First-principles data

- cubic boron monoarsenide, Ni substituting for B, charge state -1, 2 unpaired electrons, free-carrier scattering neglected: PBEsol (partly with r²SCAN force constants) + T-matrix and Boltzmann transport (remark: the same calculation in r2SCAN missed its lab check on dopants that give free carriers; leaves out scattering by the defect's spin or reorientation; from a small supercell, whose images affect the defect strongly; sensitive to a small gap between the defect's levels) n_defect for a 10% reduction in κ_L at room temperature 4.5e+17 cm⁻³, n_defect for a 50% reduction in κ_L at room temperature 4.8e+18 cm⁻³
- zinc-blende GeSi, Se substituting for Ge, ordered model, q = +2, without phonon-carrier scattering: HSE06 (partly with r²SCAN force constants) + T-matrix and Boltzmann transport (remark: the same calculation in r2SCAN missed its lab check on dopants that give free carriers; from a small supercell, whose images affect the defect strongly; the real, disordered material conducts heat much less well) n_defect for a 10% reduction in κ_L at room temperature 3.1e+19 cm⁻³, n_defect for a 50% reduction in κ_L at room temperature 4e+20 cm⁻³